Relaxed structures from a DFT study of these cases:
- an O vacancy near the interface of amorphous HfO2 on amorphous InGaZn4O7
- an O vacancy with added F near the interface of amorphous HfO2 on amorphous InGaZn4O7

They can include metastable forms and reference structures, such as a clean host or a free molecule. Learned potentials proposed many of the starting structures, and made any amorphous part.

A periodic cell (FGa11Hf40In11O156Zn44, charge +1), relaxed in HSE06:
263
Lattice="11 0 0 0 11 0 0 0 26.5684" pbc="T T T"
O 4.378 8.6 0.15
O 10.93 7.097 0.533
O 2.943 6.465 0.652
O 9.708 9.486 0.837
In 1.436 2.491 0.855
O 6.758 8.955 0.914
Zn 7.331 7.085 1.118
Zn 0.162 10.766 1.054
O 6.158 5.527 1.309
Zn 5.87 1.783 1.436
Zn 2.848 8.357 1.447
O 1.28 4.457 1.482
O 1.858 9.955 1.504
O 5.133 10.969 1.511
In 7.977 10.493 1.551
O 10.842 1.562 2.015
Zn 4.405 5.994 1.972
Zn 3.299 0.059 2.206
O 7.803 1.423 2.232
Zn 10.153 7.891 2.185
O 2.59 1.859 2.492
Zn 5.538 9.142 2.506
O 5.342 3.234 2.565
O 8.858 4.1 2.709
Zn 6.878 4.35 2.721
Ga 9.277 2.342 2.765
O 8.412 7.229 2.79
O 4.236 7.799 2.862
Zn 1.446 5.152 3.242
O 3.431 5.425 3.63
O 7.037 9.956 3.572
Zn 0.958 1.841 3.744
O 0.085 6.481 3.666
In 3.707 3.206 3.753
O 10.258 9.143 3.91
O 3.949 10.561 4.05
In 9.004 5.688 4.147
Zn 5.75 0.204 4.412
O 9.938 1.856 4.496
O 1.704 3.521 4.465
Zn 8.204 8.671 4.453
O 7.044 4.87 4.637
Ga 3.637 7.073 4.564
O 2.177 8.325 4.603
Zn 10.139 10.915 4.721
Ga 0.387 7.918 4.785
O 4.99 2.073 5.047
O 1.243 0.292 5.138
Ga 2.698 10.011 5.212
Zn 6.338 3.362 5.544
O 8.249 7.173 5.689
O 5.023 7.383 5.715
O 10.006 4.937 5.88
Zn 1.006 4.648 5.968
Zn 9.534 3.038 6.108
Zn 6.493 6.131 6.115
O 8.879 10.384 6.089
O 2.301 6.045 6.363
O 5.971 10.84 6.396
O 0.052 7.912 6.582
Ga 1.145 1.319 6.708
O 7.742 2.4 6.733
Zn 4.625 1.309 6.778
Zn 5.319 8.973 6.777
Ga 7.669 0.49 6.916
O 5.342 4.504 6.943
O 3.243 9.484 6.928
O 0.409 2.958 6.973
In 9.436 6.541 7.349
Zn 10.155 9.538 7.37
O 2.818 1.109 7.451
Zn 3.665 5.262 7.507
Zn 1.925 7.61 7.613
O 0.094 0.242 7.772
O 7.609 5.501 8.038
O 6.307 8.322 8.382
O 5.202 2.019 8.519
In 6.558 3.64 8.494
Ga 2.597 10.426 8.517
O 7.702 0.231 8.709
O 9.377 8.362 8.744
Zn 0.574 3.86 8.793
O 10.613 5.552 8.8
O 2.557 4.12 8.933
O 3.485 6.876 8.898
O 1.418 9.036 8.925
Zn 3.28 2.334 9.236
Zn 5.741 0.478 9.514
Ga 0.166 0.873 9.514
Zn 4.604 8.358 9.477
O 4.141 10.244 9.634
In 6.707 6.429 9.654
In 7.713 9.324 9.758
O 1.978 0.745 9.87
O 10.607 2.546 9.872
O 5.344 4.851 10.082
In 10.876 8.931 10.378
Zn 8.283 1.278 10.5
O 7.356 3.045 10.489
In 3.306 5.486 10.458
Ga 10.172 5.896 10.528
O 10.008 10.884 10.498
O 6.03 7.971 10.88
O 8.325 6.051 10.979
O 6.858 10.939 10.994
O 3.979 2.107 11.097
O 0.433 7.085 11.182
Zn 5.557 3.262 11.441
O 8.928 8.75 11.431
In 3.249 0.009 11.555
Zn 10.601 2.563 11.84
Zn 8.357 4.213 11.772
O 10.335 4.507 11.752
O 1.544 9.805 11.988
O 2.257 4.657 12.061
O 3.693 6.914 12.145
Zn 2.024 7.962 12.216
Zn 2.616 2.739 12.382
Zn 9.121 10.43 12.45
Ga 5.163 7.972 12.537
O 9.012 1.493 12.553
Zn 8.227 7.402 12.619
O 4.62 9.732 12.646
Zn 6.219 10.87 12.801
O 0.944 1.885 13.008
Zn 0.554 5.499 13.004
O 5.089 4.106 13.188
O 3.561 0.957 13.506
O 6.278 1.722 13.489
Zn 3.439 5.241 13.587
O 6.45 7.117 13.572
O 8.132 3.98 13.74
O 7.545 9.822 13.705
Zn 0.959 10.816 13.726
O 9.459 6.575 13.897
O 1.407 7.154 13.856
Ga 8.01 2.118 13.991
O 10.192 9.883 14.016
Zn 6.44 5.082 14.077
Zn 10.678 8.029 14.35
O 2.892 3.318 14.427
Hf 4.681 2.336 14.598
O 0.059 4.473 14.61
Zn 3.997 10.33 14.634
Hf 1.04 2.715 14.968
O 4.489 8.359 14.976
O 2.155 9.73 15.007
Hf 9.278 5.152 15.354
Hf 8.531 10.109 15.419
O 0.907 0.828 15.549
O 3.214 5.833 15.469
Hf 2.533 7.757 15.524
O 8.126 1.157 15.624
O 7.134 5.859 15.718
Hf 6.355 7.778 15.67
F 10.156 2.613 15.876
O 4.814 0.82 15.977
O 8.487 8.106 15.971
O 5.093 3.784 16.064
O 0.579 7.992 16.215
O 8.111 3.815 16.414
O 6.626 9.723 16.4
O 10.048 9.993 16.709
O 1.799 3.266 16.824
Hf 1.148 10.302 16.861
Hf 3.353 4.535 17.009
O 9.807 5.931 17.18
O 5.364 6.909 17.223
Hf 8.788 2.17 17.432
Hf 9.986 7.959 17.427
O 2.764 8.742 17.364
Hf 6.59 4.75 17.486
Hf 5.834 0.159 17.564
O 2.009 0.642 18.043
O 10.33 0.98 18.226
O 2.832 6.088 18.248
O 7.712 0.51 18.397
O 10.206 3.464 18.38
Hf 0.959 2.24 18.502
O 7.285 3.044 18.529
O 4.815 4.303 18.495
Hf 4.065 7.74 18.509
O 0.175 9.355 18.686
O 4.874 9.83 18.703
O 7.654 5.915 18.827
O 8.603 8.681 18.805
O 5.128 1.502 19.143
O 2.297 3.725 19.272
Hf 9.509 5.135 19.292
O 0.299 6.833 19.4
Hf 9.43 10.548 19.425
O 5.598 7.447 19.897
Hf 4.158 3.217 20.084
Hf 1.81 5.575 20.11
Hf 7.638 7.704 20.277
Hf 1.037 8.697 20.345
Hf 7.194 2.078 20.398
O 2.871 7.539 20.39
O 2.42 10.216 20.449
Hf 4.356 10.912 20.38
O 0.713 1.946 20.515
O 9.001 1.178 20.616
O 8.592 3.759 20.622
O 10.958 4.648 20.772
O 9.006 6.466 20.967
O 10.909 10.329 21.011
O 3.384 1.554 21.133
O 5.84 3.431 21.138
O 6.216 0.405 21.208
O 3.558 4.974 21.173
O 8.433 9.512 21.158
Hf 10.097 2.707 21.506
Hf 4.729 7.419 21.728
Hf 1.616 0.606 21.805
O 4.663 9.487 21.835
O 10.956 8.005 22.068
O 6.709 8.067 22.171
O 1.418 6.001 22.273
Hf 10.204 5.862 22.495
O 7.702 2.41 22.636
O 5.777 5.916 22.642
Hf 6.482 10.112 22.741
Hf 9.835 9.825 22.767
O 10.857 1.149 22.872
O 1.77 3.335 23.005
Hf 6.573 4.08 22.983
O 1.746 9.704 22.966
O 10.287 3.889 23.176
Hf 2.996 4.748 23.152
O 3.515 7.244 23.34
O 8.274 5.476 23.453
Hf 1.484 7.723 23.504
O 8.249 10.854 23.496
O 4.638 3.527 23.653
O 2.321 1.02 23.758
O 8.823 8.257 23.771
O 5.708 0.564 24.135
Hf 7.107 7.095 24.096
Hf 0.56 2.446 24.451
O 10.92 6.684 24.463
O 5.966 8.861 24.493
Hf 7.748 1.478 24.629
O 10.835 9.586 24.631
Hf 4.041 1.91 24.84
O 7.213 3.557 24.949
Zn 9.164 4.093 24.905
O 2.43 5.691 24.875
O 9.547 2.047 25.038
Hf 1.854 10.435 24.975
O 5.581 6.101 25.238
O 2.163 8.422 25.29
Hf 3.899 7.159 25.477
O 2.405 2.872 25.623
Hf 9.838 8.099 25.636
O 3.672 0.028 25.709
O 10.997 4.062 25.734
O 8.168 7.026 25.904
O 0.807 0.849 26.025
Hf 5.532 10.155 26.08
O 7.271 0.324 26.254
O 5.16 2.562 26.329
Zn 5.919 4.39 26.25
Hf 1.081 5.614 26.426

A periodic cell (Ga11Hf40In11O157Zn44), relaxed in r2SCAN:
263
Lattice="11 0 0 0 11 0 0 0 26.5684" pbc="T T T"
O 4.377 8.579 0.178
O 10.931 7.079 0.542
O 2.941 6.447 0.676
In 1.426 2.47 0.85
O 9.71 9.463 0.832
O 6.76 8.931 0.923
Zn 7.333 7.067 1.123
Zn 0.165 10.735 1.056
O 6.165 5.507 1.312
Zn 5.869 1.759 1.438
O 1.271 4.437 1.496
Zn 2.851 8.328 1.494
O 1.854 9.924 1.532
O 5.142 10.944 1.522
In 7.982 10.476 1.572
O 10.832 1.529 2.025
Zn 4.42 5.979 1.99
Zn 3.308 0.031 2.197
Zn 10.152 7.889 2.179
O 7.787 1.415 2.265
O 2.591 1.83 2.491
Zn 5.535 9.102 2.521
O 5.353 3.22 2.559
O 8.869 4.093 2.702
Zn 6.891 4.329 2.719
Ga 9.276 2.329 2.783
O 8.411 7.231 2.786
O 4.236 7.766 2.901
Zn 1.444 5.141 3.247
O 3.43 5.39 3.625
O 7.034 9.941 3.582
Zn 0.96 1.816 3.737
O 0.093 6.485 3.657
In 3.71 3.186 3.753
O 10.248 9.149 3.904
O 3.958 10.568 4.05
In 9.013 5.692 4.144
Zn 5.764 0.212 4.396
O 9.939 1.854 4.521
O 1.694 3.499 4.469
Zn 8.204 8.696 4.496
O 7.052 4.868 4.636
Ga 3.596 7.013 4.632
O 2.175 8.333 4.578
Zn 10.141 10.913 4.733
Ga 0.388 7.931 4.777
O 5.015 2.054 5.043
O 1.237 0.28 5.133
Ga 2.705 10.007 5.206
Zn 6.352 3.354 5.53
O 8.262 7.18 5.689
O 5.029 7.362 5.732
O 10.032 4.946 5.882
Zn 1.033 4.665 5.956
Zn 9.544 3.051 6.126
Zn 6.511 6.127 6.132
O 8.875 10.349 6.091
O 2.364 6.079 6.277
O 5.973 10.829 6.388
O 0.085 7.926 6.587
Ga 1.146 1.336 6.691
O 7.753 2.395 6.733
Zn 4.639 1.301 6.778
Zn 5.335 8.967 6.757
Ga 7.675 0.474 6.924
O 5.342 4.492 6.922
O 3.235 9.457 6.928
O 0.432 2.987 6.974
O 2.824 1.106 7.425
In 9.457 6.562 7.357
Zn 10.186 9.55 7.401
Zn 3.688 5.286 7.497
Zn 1.964 7.666 7.588
O 0.049 0.295 7.753
O 7.62 5.504 7.995
O 6.325 8.323 8.349
O 5.189 2.023 8.516
In 6.568 3.637 8.487
Ga 2.609 10.449 8.514
O 7.682 0.24 8.723
Zn 0.608 3.877 8.791
O 10.653 5.567 8.792
O 9.386 8.376 8.762
O 2.58 4.158 8.902
O 3.482 6.905 8.853
O 1.397 9.082 8.91
Zn 3.283 2.368 9.239
Zn 4.62 8.374 9.449
Zn 5.751 0.511 9.544
Ga 0.157 0.909 9.506
In 6.73 6.457 9.625
O 4.152 10.259 9.625
In 7.717 9.348 9.798
O 1.981 0.784 9.851
O 10.633 2.593 9.882
O 5.359 4.881 10.064
In 10.891 8.97 10.423
O 7.36 3.061 10.481
In 3.312 5.525 10.463
Ga 10.213 5.903 10.527
O 9.985 10.925 10.487
Zn 8.291 1.302 10.571
O 8.359 6.081 10.945
O 6.071 8.033 10.851
O 6.849 10.989 11.041
O 3.982 2.163 11.092
O 0.479 7.093 11.178
Zn 5.571 3.308 11.452
O 8.956 8.779 11.478
In 3.261 0.054 11.553
Zn 8.361 4.238 11.749
O 10.358 4.524 11.774
Zn 10.618 2.577 11.857
O 1.525 9.858 11.979
O 2.263 4.686 12.072
O 3.719 6.989 12.077
Zn 2.078 8.034 12.187
Zn 2.635 2.761 12.449
Ga 5.194 8.041 12.514
Zn 9.099 10.468 12.495
O 9.036 1.516 12.578
Zn 8.262 7.387 12.633
O 4.651 9.798 12.643
Zn 6.233 0.007 12.877
O 0.953 1.889 13.046
Zn 0.565 5.593 13.001
O 5.058 4.142 13.176
O 3.618 1.009 13.482
O 6.462 7.147 13.537
O 6.409 1.825 13.608
Zn 3.394 5.218 13.635
O 8.103 4.093 13.672
O 7.513 9.831 13.707
O 1.431 7.271 13.826
Zn 0.927 10.873 13.759
O 9.512 6.544 13.871
Zn 6.436 5.12 14.038
Ga 8.228 2.224 14.149
O 10.185 9.91 14.054
Zn 10.652 8.038 14.343
O 2.866 3.322 14.475
Hf 4.718 2.375 14.612
Zn 4.013 10.381 14.641
O 0.281 4.703 14.713
O 4.476 8.395 14.944
Hf 0.903 2.766 15.003
O 2.15 9.84 15.029
O 9.807 2.775 15.304
Hf 9.347 5.012 15.303
Hf 8.491 10.095 15.437
O 3.202 5.89 15.471
Hf 2.528 7.82 15.495
O 0.756 0.886 15.651
O 7.09 5.875 15.7
Hf 6.335 7.766 15.651
O 7.962 1.063 15.764
O 4.8 0.83 15.978
O 8.468 8.096 15.951
O 5.067 3.819 16.061
O 0.558 8.056 16.195
O 8.016 3.855 16.41
O 6.602 9.681 16.439
O 1.754 3.269 16.847
O 9.971 10.011 16.783
Hf 1.096 10.324 16.881
Hf 3.313 4.539 16.969
O 9.777 5.922 17.147
O 5.336 6.902 17.219
Hf 8.793 2.2 17.314
Hf 9.962 7.929 17.404
O 2.748 8.741 17.364
Hf 5.858 0.17 17.547
Hf 6.552 4.786 17.471
O 2.003 0.631 18.075
O 10.306 1.007 18.236
O 10.239 3.497 18.22
O 2.811 6.063 18.259
O 7.696 0.504 18.488
Hf 0.95 2.233 18.519
O 7.257 2.997 18.451
O 4.776 4.289 18.486
Hf 4.041 7.732 18.503
O 0.181 9.332 18.682
O 4.876 9.829 18.691
O 7.653 5.898 18.832
O 8.607 8.642 18.82
O 5.122 1.492 19.141
Hf 9.534 5.12 19.239
O 2.275 3.692 19.334
O 0.271 6.787 19.386
Hf 9.417 10.538 19.39
O 5.584 7.409 19.887
Hf 4.17 3.2 20.078
Hf 1.8 5.544 20.12
Hf 7.205 2.018 20.293
Hf 7.625 7.657 20.273
Hf 1.026 8.672 20.339
O 2.852 7.52 20.396
O 2.411 10.191 20.445
Hf 4.352 10.888 20.373
O 0.658 1.923 20.537
O 8.607 3.681 20.509
O 8.983 1.098 20.666
O 10.938 4.615 20.768
O 8.988 6.417 20.973
O 10.897 10.298 21.006
O 3.367 1.536 21.125
O 5.874 3.374 21.121
O 6.204 0.397 21.219
O 3.589 4.989 21.181
O 8.388 9.482 21.186
Hf 10.027 2.662 21.54
Hf 4.716 7.359 21.717
Hf 1.604 0.588 21.792
O 4.667 9.443 21.815
O 10.945 7.969 22.067
O 6.694 8.008 22.176
O 1.419 5.965 22.281
Hf 10.206 5.836 22.485
O 7.815 2.424 22.643
O 5.774 5.859 22.653
Hf 6.504 10.068 22.704
Hf 9.829 9.811 22.758
O 10.85 1.093 22.904
O 1.788 3.312 23.002
Hf 6.585 4.027 22.969
O 1.748 9.671 22.96
O 10.302 3.862 23.192
Hf 3.019 4.723 23.159
O 3.519 7.22 23.349
O 8.28 5.437 23.456
Hf 1.486 7.697 23.5
O 8.248 10.828 23.512
O 4.652 3.476 23.639
O 2.326 0.992 23.752
O 8.816 8.223 23.77
O 5.714 0.543 24.134
Hf 7.099 7.053 24.095
Hf 0.57 2.423 24.446
O 10.927 6.654 24.476
O 5.966 8.829 24.501
Hf 7.761 1.451 24.64
O 10.828 9.563 24.63
Hf 4.051 1.869 24.832
Zn 9.165 4.07 24.908
O 2.446 5.651 24.891
O 7.205 3.526 24.959
Hf 1.847 10.406 24.968
O 9.555 2.022 25.067
O 5.575 6.071 25.254
O 2.159 8.395 25.296
Hf 3.899 7.14 25.494
O 2.409 2.842 25.615
Hf 9.835 8.069 25.63
O 0.002 4.035 25.747
O 3.67 10.989 25.716
O 8.163 6.99 25.91
O 0.809 0.816 26.034
Hf 5.537 10.126 26.074
O 7.271 0.308 26.273
O 5.149 2.537 26.339
Zn 5.915 4.36 26.258
Hf 1.082 5.598 26.432
